First-principles data

Q: What does HSE give for V_O near the a-Al$_2$O$_3$/a-InGaZnO$_4$ interface (layer: amorphous InGaZnO$_4$, distance from interface 2: 1.6 Å, bonded atoms: 2 In + 2 Zn) (remark: one site in one model; a metastable level; the glass itself may hold the carrier; includes a wider rearrangement of the stack; this method missed its lab check)?
A: The (+1/0) charge transition level above the VBM of amorphous InGaZnO$_4$ is 2.23 eV, the trap level (+1/0) below E$_C$ of a-InGaZnO$_4$ is 0.39 eV, the (+1/0) charge transition level above the VBM of amorphous Al$_2$O$_3$ is 2.12 eV and the trap level (+1/0) below E$_C$ of a-Al$_2$O$_3$ is 3.32 eV.

Task: estimate the r²SCAN result for carbon substituting for oxygen near the interface of amorphous SiO$_2$ on amorphous InGaZnO$_4$, model 2 (in the amorphous InGaZnO$_4$, 4.0 Å away from interface 1) (remark: one site in one model; one charge is only metastable; includes a wider rearrangement of the stack; an unsure charge correction; the same calculation in HSE06 missed its lab check).
Answer: (+4/+3) charge transition level above the VBM of amorphous InGaZnO$_4$ 3.61 eV